First-principles data

cubic In2O3, V_In-Zr_In, charge -1, spin 1/2, on the In site with 6 O at a mean 2.18 Å and the In site with 6 O at a mean 2.19 Å, about C1 symmetry, nucleus: In with 6 O at 2.14 to 2.20 Å, 4.51 Å from the atom with the most spin by DD-PBE0 on HSE06 geometries (remark: this charge is never the stable one) -> quadrupole coupling eQVzz/h of ¹¹⁵In 149 MHz, net spin on the atom (in its Voronoi cell) 0.000 electrons